Crystal; Space group; Method; Result; expt.
IrNiGe; P6_3/mmc; DFT (LDA); enthalpy of formation -0.1 eV per atom; -
Ta2O5; I4/mmm; DFT (LDA); "softest optical mode frequency at q = 0 (negative if unstable) -180.4 cm⁻¹; average high-frequency dielectric constant 4.212; orientationally averaged refractive index in the long-wavelength limit 2.052"; Ta2O5 (phase not stated): electronic permittivity 4.84 (from refractive index squared), refractive index 2.24 (single crystal, at 514.5 nm)